{"compound": "RuCoNiAl3", "space_group": "P3m1, #156", "system": "Si substituting for Al (next to 6 Al, 3 Co, 2 Ni and 3 Ru), 1 of 18 replaced", "method": "r2SCAN meta-GGA", "lattice parameter a [Å]": 4.079, "length of lattice vector c [Å]": 5.016, "average distance from the dopant site to its 14 nearest neighbors [Å]": 2.653, "relative variation of the volume per atom [%]": -0.432}
{"compound": "VWRh6", "space_group": "P-6m2, #187", "system": "Nb substituting for vanadium, 1 of 6 replaced", "method": "r2SCAN meta-GGA", "lattice parameter a [Å]": 5.435, "length of lattice vector c [Å]": 4.324, "average distance from the dopant site to its 12 nearest neighbors [Å]": 2.722, "relative variation of the volume per atom [%]": 0.597}
{"compound": "HfSi2", "space_group": "C2/c, #15", "system": "Ga substituting for Si (next to 4 Hf and 4 Si), 1 of 20 replaced", "method": "r2SCAN meta-GGA", "lattice parameter a [Å]": 3.665, "lattice constant b [Å]": 14.62, "length of lattice vector c [Å]": 3.640, "average distance from the dopant site to its 8 nearest neighbors [Å]": 2.713, "relative variation of the volume per atom [%]": 0.360}
{"compound": "K2NiF4-type Ca2SiO4", "system": "Sr substituting for Ca, 1 of 10 replaced", "method": "r2SCAN meta-GGA", "lattice parameter a [Å]": 3.580, "length of lattice vector c [Å]": 11.71, "average distance from the dopant site to its 9 nearest neighbors [Å]": 2.530, "relative variation of the volume per atom [%]": 1.390}
{"compound": "MgIrO4", "space_group": "P21/c, #14", "method": "r2SCAN meta-GGA", "lattice parameter a [Å]": 5.567, "lattice constant b [Å]": 4.648, "length of lattice vector c [Å]": 5.408}
{"compound": "Tl2Fe3S4", "space_group": "C2/m, #12", "method": "r2SCAN meta-GGA", "lattice parameter a [Å]": 11.58, "lattice constant b [Å]": 12.96, "length of lattice vector c [Å]": 5.127}
{"compound": "In5Al2N3As4", "space_group": "R3m", "system": "P substituting for As (site 4 of 4), 8.33% P", "method": "r2SCAN meta-GGA", "lattice parameter a [Å]": 3.875, "length of lattice vector c [Å]": 67.21, "average distance from the dopant site to its 4 nearest neighbors [Å]": 2.444, "relative variation of the volume per atom [%]": -0.529}
{"compound": "SrB2S4", "space_group": "Cc, #9", "system": "Bi substituting for S (site 2 of 4), 1 of 24 replaced", "method": "HSE06 hybrid DFT", "lattice parameter a [Å]": 6.631, "lattice constant b [Å]": 15.23, "length of lattice vector c [Å]": 6.187, "average distance from the dopant site to its 2 nearest neighbors [Å]": 2.337, "relative variation of the volume per atom [%]": 3.744}
{"compound": "Mg2In9Bi", "space_group": "P4/mmm, #123", "system": "Ca substituting for Mg, 1 of 4 replaced", "method": "r2SCAN meta-GGA", "remark": "doubtful: the k-mesh, or the interpolation on it, may be too coarse", "lattice parameter a [Å]": 4.783, "length of lattice vector c [Å]": 13.70, "average distance from the dopant site to its 12 nearest neighbors [Å]": 3.360}
{"compound": "SnGe3Se3Te", "space_group": "R3m, #160", "system": "Ga substituting for Sn, 1 of 4 replaced", "method": "r2SCAN meta-GGA", "lattice parameter a [Å]": 4.021, "length of lattice vector c [Å]": 43.38, "average distance from the dopant site to its 3 nearest neighbors [Å]": 2.739, "relative variation of the volume per atom [%]": -2.278}
{"compound": "Nb2Cu4AlGa", "space_group": "P4/mmm, #123", "method": "r2SCAN meta-GGA", "lattice parameter a [Å]": 2.828, "length of lattice vector c [Å]": 6.925, "density ρ [g/cm³]": 8.045, "average distance from each atom to its closest neighbor [Å]": 2.589, "average nearest-neighbor distance around Al (CN = 12) [Å]": 2.629, "average nearest-neighbor distance around Ga (CN = 12) [Å]": 2.629}
{"compound": "Sr2Zn4In3Ge", "space_group": "C222, #21", "system": "Hg substituting for Zn (site 2 of 3), 1 of 12 replaced", "method": "r2SCAN meta-GGA", "lattice parameter a [Å]": 6.367, "lattice constant b [Å]": 6.452, "length of lattice vector c [Å]": 11.40, "average distance from the dopant site to its 4 nearest neighbors [Å]": 2.836, "relative variation of the volume per atom [%]": 1.229}
{"compound": "Mg2Pb4S3Se3", "space_group": "P1, #1", "system": "Sb substituting for S (site 2 of 3), 1 of 6 replaced", "method": "r2SCAN meta-GGA", "lattice parameter a [Å]": 4.122, "lattice constant b [Å]": 7.127, "length of lattice vector c [Å]": 11.15, "average distance from the dopant site to its 6 nearest neighbors [Å]": 3.060, "relative variation of the volume per atom [%]": 1.625}
{"compound": "GeTe", "space_group": "P4/m, #83", "method": "r2SCAN meta-GGA", "lattice parameter a [Å]": 11.40, "length of lattice vector c [Å]": 4.010}
{"compound": "PdTeI2", "system": "two-dimensional crystal", "method": "r2SCAN meta-GGA", "lattice parameter a [Å]": 4.041, "lattice constant b [Å]": 7.066, "height difference Δz between the highest and lowest atoms [Å]": 7.275}
{"compound": "Ti3SnC", "space_group": "Cmcm, #63", "method": "r2SCAN meta-GGA", "lattice parameter a [Å]": 3.173, "lattice constant b [Å]": 11.42, "length of lattice vector c [Å]": 8.514}